Calculated properties

Calculations on Ta(CH3OH)(NH2) adsorbed on the nitrogen-terminated (10-11) face of epsilon-phase TaN with rev-vdW-DF2 yield a d_min(Ta–N), adsorbate Ta to surface N of 2.02 Å, a shortest bond from adsorbate Ta to surface Ta of 2.82 Å, a d_min(N–Ta), adsorbate N to surface Ta of 2.39 Å, a length of the Ta–O bond in the adsorbed state of 2.22 Å, a length of the C–O bond in the adsorbed state of 1.46 Å and a length of the Ta–N bond in the adsorbed state of 2.10 Å.